* GaAlO3 [R32, #155], under biaxial strain of +1% in the (0001) plane: DFT-PBEsol E(ε) − E(0) 2.639 meV per atom, average of the two in-plane principal stresses (tension taken as positive) 4.911 GPa
* GeSi3 [Pmn21], +1.5% biaxial strain in the (001) plane: DFT-r2SCAN E(ε) − E(0) 4.808 meV per atom, average of the two in-plane principal stresses (tension taken as positive) 2.494 GPa
* HfPdSi [Pnma, #62]: DFT-PBE softest optical mode frequency at q = 0 (negative if unstable) 91.79 cm⁻¹
* ditantalum pentoxide (Ta2O5) [Pmmn, #59]: r2SCAN+D3(BJ) harmonic average of the effective mass of holes over crystal directions 2.261 m_0